First-principles data

Q: What does ωB97M(2)//PBE0-D3(BJ) give for the gas-phase reaction TiCl3(OiPr) → TiCl3 + OiPr (remark: not checked against measurements)?
A: The bond dissociation enthalpy (BDE) at 298 K is 417.3 kJ/mol.

Task: estimate the PBE0-D3(BJ) result for the gas-phase reaction Cu(nacnac)(N2) → Cu(nacnac) + N2 (nacnac: N,N'-dimethyl-2,4-pentanediiminato) (remark: this method missed its lab check).
Answer: bond dissociation enthalpy (BDE) at 298 K 62.0 kJ/mol and ΔS of reaction at T = 298 K and p = 1 bar 138 J/(mol K)

Q: What does ωB97M(2)//PBE0-D3(BJ) give for the gas-phase reaction BiEt2 → BiEt + Et (remark: not checked against measurements)?
A: The bond dissociation enthalpy (BDE) at 298 K is 159.6 kJ/mol.

Task: estimate the ωB97M(2)//PBE0-D3(BJ) result for the gas-phase reaction GeF4(NH3) → GeF4 + NH3 (remark: not checked against measurements).
Answer: bond dissociation enthalpy (BDE) at 298 K 67.5 kJ/mol

Task: estimate the PBE0-D3(BJ) result for the gas-phase reaction ZrCp2Me2 → ZrCp2Me + Me (remark: not checked against measurements).
Answer: bond dissociation enthalpy (BDE) at 298 K 251.1 kJ/mol and ΔS of reaction at T = 298 K and p = 1 bar 179 J/(mol K)

Q: What does CCSD(T)//PBE0-D3(BJ) give for the gas-phase reaction TiEt3 → TiEt2 + Et?
A: The bond dissociation enthalpy (BDE) at 298 K is 254.3 kJ/mol.

Q: What does r²SCAN-D4//PBE0-D3(BJ) give for the gas-phase reaction ZrCl3(OSiMe3) → ZrCl3 + OSiMe3 (remark: not checked against measurements)?
A: The bond dissociation enthalpy (BDE) at 298 K is 543.2 kJ/mol.

Task: estimate the ωB97M(2)//PBE0-D3(BJ) result for the gas-phase reaction WO3 → WO2 + O (remark: not checked against measurements).
Answer: bond dissociation enthalpy (BDE) at 298 K 594.5 kJ/mol

Task: estimate the r²SCAN-D4//PBE0-D3(BJ) result for the gas-phase reaction AlMe(OH)2 → AlMe(OH) + OH (remark: not checked against measurements).
Answer: bond dissociation enthalpy (BDE) at 298 K 520.2 kJ/mol

Q: What does PBE0-D3(BJ) give for the gas-phase reaction GeCl3(OEt) → GeCl3 + OEt (remark: not checked against measurements)?
A: The bond dissociation enthalpy (BDE) at 298 K is 333.0 kJ/mol and the ΔS of reaction at T = 298 K and p = 1 bar is 191 J/(mol K).

Q: What does PBE0-D3(BJ) give for the gas-phase reaction V(NtBu)F3 → V(NtBu)F2 + F?
A: The bond dissociation enthalpy (BDE) at 298 K is 478.3 kJ/mol and the ΔS of reaction at T = 298 K and p = 1 bar is 161 J/(mol K).

Q: What does ωB97M(2)//PBE0-D3(BJ) give for the gas-phase reaction Ga(dmamp)3 → Ga(dmamp)2 + dmamp (dmamp: 1-dimethylamino-2-methyl-2-propoxo) (remark: not checked against measurements)?
A: The bond dissociation enthalpy (BDE) at 298 K is 403.5 kJ/mol.

Task: estimate the r²SCAN-D4//PBE0-D3(BJ) result for the gas-phase reaction BCl3(AsH3) → BCl3 + AsH3 (remark: this method missed its lab check).
Answer: bond dissociation enthalpy (BDE) at 298 K -5.0 kJ/mol

Task: estimate the PBE0-D3(BJ) result for the gas-phase reaction Ni(CO)3(NCMe) → Ni(CO)2(NCMe) + CO (NCMe: acetonitrile) (remark: this method missed its lab check).
Answer: bond dissociation enthalpy (BDE) at 298 K 103.0 kJ/mol and ΔS of reaction at T = 298 K and p = 1 bar 161 J/(mol K)

Q: What does CCSD(T)//PBE0-D3(BJ) give for the gas-phase reaction MoCl5(SMe) → MoCl5 + SMe (remark: not checked against measurements)?
A: The bond dissociation enthalpy (BDE) at 298 K is 89.0 kJ/mol.

Task: estimate the ωB97M-V//PBE0-D3(BJ) result for the gas-phase reaction PbF3 → PbF2 + F.
Answer: bond dissociation enthalpy (BDE) at 298 K 143.3 kJ/mol, ΔrG (298 K, 1 bar) 108 kJ/mol, ΔrG (500 K, 1 bar) 83 kJ/mol and ΔrG (700 K, 1 bar) 58 kJ/mol

Task: estimate the PBE0-D3(BJ) result for the gas-phase reaction V(NtBu)(OH)3 → V(NtBu)(OH)2 + OH (remark: not checked against measurements).
Answer: bond dissociation enthalpy (BDE) at 298 K 380.9 kJ/mol and ΔS of reaction at T = 298 K and p = 1 bar 186 J/(mol K)

Task: estimate the r²SCAN-D4//PBE0-D3(BJ) result for the gas-phase reaction SiCl3(O2CH) → SiCl3 + O2CH (remark: not checked against measurements).
Answer: bond dissociation enthalpy (BDE) at 298 K 431.7 kJ/mol

Q: What does r²SCAN-D4//PBE0-D3(BJ) give for the gas-phase reaction Pt(C2H4)(CO)3 → Pt(C2H4)(CO)2 + CO (remark: not checked against measurements)?
A: The bond dissociation enthalpy (BDE) at 298 K is 31.5 kJ/mol.

Q: What does PBE0-D3(BJ) give for the gas-phase reaction LiCp → Li + Cp (remark: not checked against measurements)?
A: The bond dissociation enthalpy (BDE) at 298 K is 348.1 kJ/mol and the ΔS of reaction at T = 298 K and p = 1 bar is 152 J/(mol K).

Task: estimate the ωB97M(2)//PBE0-D3(BJ) result for the gas-phase reaction SnCl3(OAc) → SnCl3 + OAc (remark: not checked against measurements).
Answer: bond dissociation enthalpy (BDE) at 298 K 364.9 kJ/mol

Task: estimate the CCSD(T)//PBE0-D3(BJ) result for the gas-phase reaction ReCp(CO)2(NH3) → ReCp(CO)(NH3) + CO (remark: not checked against measurements).
Answer: bond dissociation enthalpy (BDE) at 298 K 252.7 kJ/mol

Task: estimate the ωB97M-V//PBE0-D3(BJ) in PySCF result for the gas-phase reaction InH(NMe2)2 → In(NMe2)2 + H (remark: not checked against measurements).
Answer: bond dissociation enthalpy (BDE) at 298 K 299.3 kJ/mol

Q: What does ωB97M(2)//PBE0-D3(BJ) give for the gas-phase reaction InF2(OH) → InF2 + OH (remark: not checked against measurements)?
A: The bond dissociation enthalpy (BDE) at 298 K is 338.6 kJ/mol.

Q: What does ωB97M(2)//PBE0-D3(BJ) give for the gas-phase reaction SiMe(NMe2)3 → SiMe(NMe2)2 + NMe2 (remark: not checked against measurements)?
A: The bond dissociation enthalpy (BDE) at 298 K is 415.4 kJ/mol.

Q: What does ωB97M-V//PBE0-D3(BJ) give for the gas-phase reaction Ag(nacnac) → Ag + nacnac (nacnac: N,N'-dimethyl-2,4-pentanediiminato) (remark: not checked against measurements)?
A: The bond dissociation enthalpy (BDE) at 298 K is 219.3 kJ/mol, the ΔrG (298 K, 1 bar) is 173 kJ/mol, the ΔrG (500 K, 1 bar) is 141 kJ/mol and the ΔrG (700 K, 1 bar) is 110 kJ/mol.

Task: estimate the r²SCAN-D4//PBE0-D3(BJ) result for the gas-phase reaction SbCl2(NHtBu) → SbCl2 + NHtBu (remark: not checked against measurements).
Answer: bond dissociation enthalpy (BDE) at 298 K 245.6 kJ/mol

Task: estimate the ωB97M(2)//PBE0-D3(BJ) result for the gas-phase reaction Ru(EtCp)Et(CO)2 → Ru(EtCp)(CO)2 + Et (remark: not checked against measurements).
Answer: bond dissociation enthalpy (BDE) at 298 K 235.7 kJ/mol

Task: estimate the ωB97M(2)//PBE0-D3(BJ) result for the gas-phase reaction NiCl2(NH3) → NiCl2 + NH3 (remark: this method missed its lab check).
Answer: bond dissociation enthalpy (BDE) at 298 K 118.3 kJ/mol

Q: What does PBE0-D3(BJ) give for the gas-phase reaction Pd(PMe3)3 → Pd(PMe3)2 + PMe3 (remark: not checked against measurements)?
A: The bond dissociation enthalpy (BDE) at 298 K is 87.7 kJ/mol and the ΔS of reaction at T = 298 K and p = 1 bar is 148 J/(mol K).

Q: What does r²SCAN-D4//PBE0-D3(BJ) give for the gas-phase reaction W(CF3)F5 → WF5 + CF3?
A: The bond dissociation enthalpy (BDE) at 298 K is 189.4 kJ/mol.

Q: What does ωB97M(2)//PBE0-D3(BJ) give for the gas-phase reaction AlMe2(O2CH) → AlMe2 + O2CH (remark: not checked against measurements)?
A: The bond dissociation enthalpy (BDE) at 298 K is 588.8 kJ/mol.